First-principles data

DFT-r2SCAN run on CaMgIn in Pnma, (001) surface, 13.1 Å film finished: average nearest-neighbour interatomic distance = 3.042 angstrom, slab thickness between the outermost nuclei = 11.60 angstrom, shortest interatomic contact = 2.896 angstrom
DFT-PBEsol run on Co₅MoTi₆ in Cmmm finished: lowest Γ-point phonon frequency excluding acoustic modes (imaginary reported as negative) = 127.7 cm⁻¹
DFT-HSE06 run on LuYO₃ in R-3, (0001) surface, 14.9 Å slab finished: surface energy per unit area = 1.50 J/m2
LAK run on La2AsN in P4/mmm (remark: doubtful: it includes the strain energy of another functional's geometry) finished: energy relative to the composition-weighted average of LaN and LaAs in their Fm-3m forms = 391.2 meV atom⁻¹
DFT-HSE06 run on ordered In₀.₇₅Ga₀.₂₅P₀.₂₅Sb₀.₇₅ in R3m, Te atom occupying a P lattice site (TeP), site fraction 1/4 (remark: doubtful: it includes the strain energy of another functional's geometry) finished: substitution energy E_sub = 0.06 eV
HISS run on La₄Ba₃O₉ in R3, P atom occupying an O lattice site (PO) (site 3 of 3), site fraction 1/18 (remark: doubtful) finished: theoretical largest spacing between adjacent energy levels near the Fermi level = 1.629 eV
PET-OMAD-S (machine-learned potential) run on YB₄ in P4/mbm, Ca atom occupying an Y lattice site (CaY), site fraction 1/8 finished: substitution energy E_sub = 1.09 eV
SevenNet-0 (machine-learned potential) run on BiGa₂SbO₈ in Cmmm finished: polycrystalline shear modulus in the Voigt-Reuss-Hill approximation = 71.32 GPa, Young's modulus E in the Hill approximation = 184.6 GPa, Poisson's ratio ν_H in the Hill approximation = 0.294, v_L (polycrystal) = 5.908 km/s, transverse sound velocity v_t of the polycrystalline aggregate = 3.188 km/s, Debye temperature from elastic wave velocities = 465.4 K
r2SCAN-L run on Cr₄W in I4/m, neutral O at an interstitial site (Oᵢ), 25-atom supercell finished: average DOS within approximately ±0.4 eV of the Fermi level = 0.858 states/eV per atom
DFT-r2SCAN run on AlCu₂ in I4₁/amd, (001) surface, 16.7 Å slab finished: surface energy per unit area = 1.61 J/m2
DFT-r2SCAN run on ordered K₁.₅Na₀.₅CuAs in Pm, Pb atom occupying a Na lattice site (PbNa), site fraction 1/4 finished: lattice parameter a = 6.212 angstrom, b-axis lattice constant = 5.591 angstrom, unit-cell parameter c = 6.245 angstrom, mean distance between the dopant and its 14 nearest neighbours = 3.512 angstrom, relative variation of the volume per atom = 0.597 %
DFT-PBEsol run on CoSc₅ in P-1 finished: average DOS within approximately ±0.4 eV of the Fermi level = 1.250 states/eV per atom
HISS run on Sn₃VSSe₇ in Pm finished: theoretical band gap E_g = 0.00 eV
EV93 run on Li2PbGeS3Se in Cm, (010) surface, 9.2 Å film finished: VBM depth below vacuum = 4.88 eV
DFT-PBEsol run on Ni₂CoWSi₅ in P3m1, (11-20) surface, 7.5 Å slab finished: surface energy per unit area = 2.06 J/m2
DFT-r2SCAN run on BaNiGe in Pnma, (100) surface, 8.8 Å film finished: average DOS within approximately ±0.2 eV of the Fermi level = 0.753 states/eV per atom
HSE06+D3(BJ) run on ordered HfS₁.₄Se₀.₆ in Cm, isolated sheet, number of layers: 1 finished: theoretical smallest valence-to-conduction band gap at the same k-point = 1.801 eV, hole effective mass (harmonic mean over directions) = 0.248 mₑ
vdW-DF run on LuPtAl in Pnma finished: average DOS within approximately ±0.4 eV of the Fermi level = 0.459 states/eV per atom
DFT-r2SCAN run on CuNi₄CoWMo in I4mm (remark: doubtful: it includes the strain energy of another functional's geometry) finished: energy relative to the composition-weighted average of W₂CoNi₄Cu and Mo₂CoNi₄Cu in their P4/mmm forms = -15.67 meV atom⁻¹
DFT-r2SCAN run on Sc₅CO₅ in C2/m, (100) surface, 9.4 Å slab finished: average nearest-neighbour interatomic distance = 2.087 angstrom, slab thickness between the outermost nuclei = 7.960 angstrom, shortest interatomic contact = 2.042 angstrom
r2SCAN+D4 run on Mg2ZnS2Se in Cmc21, Ga substituting for Zn, 1 in 8 (remark: doubtful: it includes the strain energy of another functional's geometry) finished: substitution energy E_sub = 1.74 eV
TASK run on MoTaS₄ in Pc, isolated sheet, 2 layers thick finished: workfunction = 6.06 eV
DFT-r2SCAN run on HgAsP, (11-20) film, about 9 Å thick (on the ordered crystal's own axes), with Sb for the outermost P finished: VBM depth below vacuum = 4.68 eV
DFT (LDA) run on Al₄Pd₃Y₂Mg in P-4m2, neutral vacancy on the Y sublattice (VY), 40-atom supercell finished: average DOS within approximately ±0.4 eV of the Fermi level = 0.590 states/eV per atom
revTPSS run on Re₃As₇ in Im-3m finished: average DOS within approximately ±0.4 eV of the Fermi level = 0.482 states/eV per atom
r2SCAN+rVV10 run on hexagonal GeO₂, Pd atom occupying a Ge lattice site (PdGe), site fraction 1/9 (remark: doubtful: it includes the strain energy of another functional's geometry) finished: substitution energy E_sub = 6.96 eV
HSEsol run on ordered Cs₀.₈K₀.₂H, film, in (11-20) orientation,, ~9 Å thick, indexed on the ordered crystal's axes, outermost Cs replaced by Rb finished: CBM depth below vacuum = 0.73 eV
DFT-PBEsol run on Zr₆HfN₇ in I4/mmm, C atom occupying a N lattice site (CN) (site 1 of 4), dopant: C, 7.14% finished: average DOS within approximately ±0.4 eV of the Fermi level = 0.305 states/eV per atom
DFT-HSE06 run on Pt4Ni4Ga in I4/mmm finished: theoretical band gap E_g = 0.00 eV
DFT-r2SCAN run on φ-In₂Ag, Pd atom occupying an In lattice site (PdIn), site fraction 1/16 finished: average DOS within approximately ±0.4 eV of the Fermi level = 0.369 states/eV per atom
PBEsol+DMFT run on tau-AlMn in P4/mmm finished: maximum PM-phase persistent d-shell moment = 2.503 μ_B, largest instantaneous d-electron local moment = 2.925 μ_B
SOGGA11 run on Nb₂Ta₃C₂N₃ in P3m1, Ru atom occupying a Ta lattice site (RuTa) (site 1 of 3), site fraction 1/12 finished: substitution energy E_sub = 1.34 eV